{"compound": "Al8Fe4Sc", "space_group": "I4/mmm, No. 139", "system": "neutral Sc-on-Fe antisite (Sc_{Fe}), 26-atom supercell, elemental reference states", "method": "HSE06", "remark": "doubtful: it includes the strain energy of another functional's geometry", "defect formation enthalpy ΔH_f [eV]": 1.9}
{"compound": "TiSi3O8", "space_group": "Pmmm, No. 47", "system": "neutral vacant Si site (Va_{Si}) (site 1 of 3), cell size N_atoms = 36", "method": "HSE06", "calculated largest spacing between adjacent energy levels near the Fermi level [eV]": 1.786, "calculated energy gap between occupied and unoccupied states [eV]": 1.025, "net μ_spin per cell [μ_B]": 4, "highest spin magnetic moment among all atomic sites [μ_B]": 0.650}
{"compound": "ScZr4In5", "space_group": "P4/mmm", "system": "(110) surface, 8.8 Å film", "method": "LDA", "remark": "doubtful: it includes the strain energy of another functional's geometry", "surface energy σ [J/m²]": 1.5}
{"compound": "Ga2InTlPd8Nb4", "space_group": "Fmmm, No. 69", "method": "PET-MAD-S 1.6 (machine-learned potential)", "atomic volume [Å3/atom]": 16}
{"compound": "Pt12TaY3", "space_group": "P4/mmm, No. 123", "system": "neutral vacant Y site (Va_{Y}) (site 2 of 2), 32-atom supercell, elemental reference states", "method": "MACE-MPA-0 (machine-learned potential)", "defect formation enthalpy ΔH_f [eV]": 5.0}
{"compound": "CoMoNb2", "space_group": "Fm-3m, No. 225", "system": "(1 1 0) slab, t_film = 8.8 Å", "method": "HISS", "calculated band-gap energy [eV]": 0.0}
{"compound": "InZnSr4", "system": "(110) slab, roughly 8 Å in thickness, outermost In sites occupied by Cd", "method": "PBEsol", "work function φ [eV]": 2.8}
{"compound": "Ru2SmGe2", "space_group": "I4/mmm, No. 139", "method": "r²SCAN", "magnetization M [μB per atom]": 1.1}